Formula, Functional, Remark, Result
gas-phase reaction BiH2(NEtMe) → BiH2 + NEtMe, r2SCAN-D4//PBE0-D3(BJ), not checked against measurements, bond dissociation enthalpy at 298 K 143.0 kJ/mol
gas-phase reaction P(NHMe)3 → P(NHMe)2 + NHMe, ωB97M(2)//PBE0-D3(BJ), not checked against measurements, bond dissociation enthalpy at 298 K 328.0 kJ/mol
gas-phase reaction TiF(NMe2)3 → TiF(NMe2)2 + NMe2, CCSD(T)//PBE0-D3(BJ), not checked against measurements, bond dissociation enthalpy at 298 K 342.9 kJ/mol
gas-phase reaction SiF(OMe)3 → SiF(OMe)2 + OMe, ωB97M(2)//PBE0-D3(BJ), not checked against measurements, bond dissociation enthalpy at 298 K 520.5 kJ/mol
gas-phase reaction PH → P + H, ωB97M-V//PBE0-D3(BJ), -, bond dissociation enthalpy at 298 K 305.5 kJ/mol; Gibbs energy of reaction at 298 K and 1 bar 281 kJ/mol; Gibbs energy of reaction at 500 K and 1 bar 264 kJ/mol; Gibbs energy of reaction at 700 K and 1 bar 246 kJ/mol
the gas-phase reaction GaMe2(SH) → GaMe2 + SH, PBE0-D3(BJ), not checked against measurements, bond dissociation enthalpy at 298 K 369.3 kJ/mol; reaction entropy at 298 K and 1 bar 144 J/(mol K)
gas-phase reaction SbMe2(iPr) → SbMe2 + iPr, ωB97M(2)//PBE0-D3(BJ), -, bond dissociation enthalpy at 298 K 232.2 kJ/mol
gas-phase reaction GeH3(SMe) → GeH3 + SMe, r2SCAN-D4//PBE0-D3(BJ), not checked against measurements, bond dissociation enthalpy at 298 K 293.1 kJ/mol